1. gaseous SF6, name: sulfur hexafluoride: ωB97M-V without VV10//ωB97X-D3(BJ) (remark: not checked against measurements) isotropic static electronic polarizability 4.56 Å³
2. Si(111) capped by a monolayer of F, one on each topmost Si, etch step (*Si)3Si• + CH3Cl(g) → (*Si)3SiCl + CH3(g) (the dangling bond taking Cl from CH3Cl), cell area 1.15 nm²: RPBE//r2SCAN+rVV10 (remark: not checked against measurements) adsorption energy of the unreacted molecule (negative = exothermic) 0.04 eV, overall reaction energy, separated reactants to separated products -0.17 eV, energy of reaction from the isolated reactants to the adsorbed products, without desorption -0.16 eV, energy change on desorption of the gaseous product -0.01 eV
3. bare anatase-phase TiO₂ (101) substrate, F atom (bonded to 2 Ti of the surface) of reacted F2 (split into 2 × F (on Ti)), surface concentration Γ = 0.86 nm⁻²: r2SCAN ΔSCF on r2SCAN+rVV10 geometries (remark: its lab check passed, but had no case like this; other products may be lower) F 1s BE (vs. E_vac of the adsorbate-free surface, one-point calibration to experiment) 690.24 eV
4. a-SiO₂ with an OH site density of 4.1 sites/nm², reaction O-H* + HfCp(NMe2)3 → O-Hf(C5H5)(NMe2)2* + HNMe2 (HfCp(NMe2)3 = (cyclopentadienyl)tris(dimethylamido)hafnium) at a full inhibitor layer of acetic acid (bound by AcOH + OH* → C2H3O2* + H2O; 3.4 per nm²), 1.45 nm² surface unit cell, gas-phase pressure of 10 Pa: transition-state theory on HSE06-D3(BJ)//r2SCAN+rVV10 (remark: not checked against measurements; an unconfirmed saddle; one patch of a glass that a learned potential made; the slab has a lower form; with estimated vibrations) log10 of the site-normalized net reaction rate in s⁻¹ at 150 °C, with competing channels neglected -7.7, log10 of the site-normalized net reaction rate in s⁻¹ at 250 °C, with competing channels neglected -7.2, log10 of the site-normalized net reaction rate in s⁻¹ at 350 °C, with competing channels neglected -6.8
5. single F-for-O substitution in an amorphous InGaZnO₄ model obtained by cooling at 3 K ps⁻¹, on a threefold O site with Ga neighbors at 1.89, 1.89 and 1.92 Å in the pristine host, Fermi energy at the conduction band edge, with respect to ½F₂ and ½O₂: r2SCAN (remark: a learned potential made the glass; not checked against measurements; one site in one model; includes a lasting rearrangement of the glass) defect formation energy E^f[X^q] for q = +1 -1.24 eV
6. 4H-carborundum, substitutional As impurity at the C site, at the 2b Wyckoff position with 4 Si nearest neighbours, average distance 1.88 Å: r2SCAN with HSE06 band edges (remark: a further charge may be stable; this method missed its lab check) highest thermodynamically stable charge state 1 e, minimum stable charge state 0.00 e
7. amorphous GaF₃ (a-GaF₃), vacancy left by removing a top Ga atom (originally bonded to 5 F) and 3 F, cell area 1.39 nm²: HSE06-D3(BJ)//r2SCAN+rVV10 (remark: not checked against measurements; one site of one small amorphous model) change in energy once the other metal atoms can change sites 0.04 eV
8. clean Mo(110), O atom (in C4H10AlO; bonded to C and Al, and to 2 Mo of the surface) of reacted AlMe2(OiPr) (split into C4H10AlO (on Mo) and CH3 (on Mo)), surface concentration Γ = 0.89 nm⁻²: PBEsol ΔSCF on r2SCAN+rVV10 geometries (remark: not checked against measurements; other products may be lower) core-level O 1s binding-energy shift (relative to O bonded to C and Al in gaseous AlMe2(OiPr), after adding the adsorbate-free surface's work function) 0.06 eV
9. Ru [P63/mmc], Rh on Ru's site: r2SCAN Ω_rel (supercell size: 216 sites) 0.2 Å³, shortest defect–Ru distance 2.65 Å, Q_Bader(Rh), defect atom -0.23 e
10. baddeleyite-type hafnium(IV) oxide, interstitial Na: r2SCAN (remark: this charge state isn't settled) nearest-neighbour Na–O distance, charge state 0 2.05 Å
11. Ru-Ga compound RuGa [Pm-3m], slip on (110) with slip vector [001]: r2SCAN magnitude of the slip displacement vector 2.999 Å
12. gaseous GaMe(iBu)⁻, singlet, anion of: isobutyl(methyl)gallium: ωB97X-D3(BJ) zero-point vibrational energy (ZPVE) 4.189 eV
13. clean W(110), reaction Ru(tmm)(CO)3 → Ru(tmm)(CO)2* + CO* (Ru(tmm)(CO)3 = tricarbonyl(trimethylenemethane)ruthenium) at a full inhibitor layer of trimethoxy(propyl)silane (bound by Si(nPr)(OMe)3 → SiC5H13O2* + CH2O* + ½ H2; 2.0 per nm²), supercell area of 1.48 nm²: rev-vdW-DF2//r2SCAN+rVV10 (remark: not checked against measurements; a spectator ligand has slipped on or left its metal; other bonds change too; the inhibitors move aside, over an unknown barrier) ΔEr for forming the adsorbed products from the non-interacting reactants 0.20 eV
14. cobalt metal (Co) [P6₃/mmc], decohesion at a (0001) layer of aluminum atoms substituting for cobalt, Al coverage 4.78 atoms nm⁻² or 1 per 4 primitive 1×1 cells, no net cell charge, cleavage through a 1.98 Å interlayer gap: r2SCAN on rescaled PBEsol geometries (remark: not checked against measurements) relaxed W_sep (total for the two surfaces) 3.93 J/m^2
15. polar orthorhombic HfO₂ (space group 29) with cation-site Mg at 3.12% and compensating O vacancies on 1.56% of the O sublattice, (111) film, εxx = εyy = -3%, single SQS cell (Hf₃₁MgO₆₃): PBEsol (remark: not checked against measurements) mean static dielectric constant at fixed strain 21.1, κ along the surface normal of the film (static, fixed strain) 23.3, tr(ε∞)/3 5.08, clamped static relative permittivity along a (long axis) 18.5, εb at fixed strain (static) 22.0, εc at fixed strain (static, polar axis) 22.7
16. hydroxyl-covered (0001) face of alpha-Al₂O₃ with 15.3 bridged OH groups/nm², band of the bend of OH bonded to two Al (mixed with the rock of CH3 bonded to Si; the 3rd highest in wavenumber of 3 such; 2 modes per cell) at the reacting site after the step O-H* + SiMe3Cl → O-SiMe3* + HCl, simulation cell of 1.4 nm²: rev-vdW-DF2 (remark: such values missed their lab check in r2SCAN+rVV10; the product may have lower forms) intensity-weighted centroid of the harmonic frequencies 782 1/cm